We ran PBEsol on monoclinic CuAg<sub>3</sub>Hg<sub>2</sub>Si<sub>2</sub>Se<sub>4</sub>Te<sub>4</sub> (space group C2) and found that its E<sub>onset</sub> (α = 10 μm⁻¹) is 1.340 eV, its R at 589 nm is 34.79 %, its index of refraction n for 589 nm light is 3.252, its imaginary part of the refractive index at 589 nm is 1.367, its index of refraction n for 193 nm light is 1.688 and its imaginary part of the refractive index at 193 nm is 2.020.

We ran mBJ on monoclinic Mg<sub>2</sub>Cd<sub>3</sub>SSe<sub>4</sub> (space group Cm) and found that its E<sub>onset</sub> (α = 10 μm⁻¹) is 3.696 eV, its R at 589 nm is 15.41 %, its index of refraction n for 589 nm light is 2.292, its imaginary part of the refractive index at 589 nm is 0.001, its index of refraction n for 193 nm light is 2.243 and its imaginary part of the refractive index at 193 nm is 1.477.

We ran r2SCAN on Na3PS4 (space group Pmn21) and found that its E<sub>onset</sub> (α = 10 μm⁻¹) is 4.400 eV, its R at 589 nm is 10.98 %, its index of refraction n for 589 nm light is 1.991, its imaginary part of the refractive index at 589 nm is 0.000 and its imaginary part of the refractive index at 193 nm is 1.063.

When tetragonal AgGaS<sub>2</sub> (silver thiogallate) (space group I4/mcm) is calculated with HSE06, the E<sub>onset</sub> (α = 10 μm⁻¹) is 3.441 eV, the R at 589 nm is 20.92 %, the index of refraction n for 193 nm light is 2.595 and the imaginary part of the refractive index at 193 nm is 2.119. When AgGaS2 (chalcopyrite, I-42d) is measured, the refractive index is 2.4.

We ran r2SCAN on monoclinic Ag<sub>2</sub>CdSnTe<sub>3</sub>Se (space group Cm) and found that its E<sub>onset</sub> (α = 10 μm⁻¹) is 1.315 eV, its R at 589 nm is 25.66 %, its index of refraction n for 589 nm light is 2.782, its imaginary part of the refractive index at 589 nm is 0.816, its index of refraction n for 193 nm light is 1.643 and its imaginary part of the refractive index at 193 nm is 1.967.

When orthorhombic Sc<sub>2</sub>InF<sub>7</sub> (space group Cmmm) is calculated with N12, the E<sub>onset</sub> (α = 10 μm⁻¹) is 4.602 eV, the R at 589 nm is 7.885 %, the index of refraction n for 589 nm light is 1.781, the imaginary part of the refractive index at 589 nm is 0.000, the index of refraction n for 193 nm light is 1.664 and the imaginary part of the refractive index at 193 nm is 0.505.

We ran PBEsol on orthorhombic CaCuPtO<sub>4</sub> (space group Imma) and found that its E<sub>onset</sub> (α = 10 μm⁻¹) is 1.528 eV, its R at 589 nm is 18.99 %, its index of refraction n for 589 nm light is 2.451, its imaginary part of the refractive index at 589 nm is 0.438, its index of refraction n for 193 nm light is 1.936 and its imaginary part of the refractive index at 193 nm is 1.417.

We ran PBEsol on cubic Li<sub>4</sub>Hf<sub>3</sub>TiRh<sub>4</sub>Pb<sub>4</sub> (space group P-43m) and found that its E<sub>onset</sub> (α = 10 μm⁻¹) is 1.562 eV, its R at 589 nm is 57.03 %, its index of refraction n for 589 nm light is 5.449, its imaginary part of the refractive index at 589 nm is 3.023, its index of refraction n for 193 nm light is 1.049 and its imaginary part of the refractive index at 193 nm is 2.275.